LDA run on Ga2Al3N5 (I4/mmm) finished: average volume per atom = 8.6 Å³ per atom
PBEsol+D3(BJ) run on Cs2NaLaBr4Cl2 (I4/mmm) finished: average volume per atom = 34.0 Å³ per atom